* *CHC(C)O + *O → *CC(C)O + *OH on Mo(321): RPBE//rev-vdW-DF2 activation barrier from the separately adsorbed reactants 1.94 eV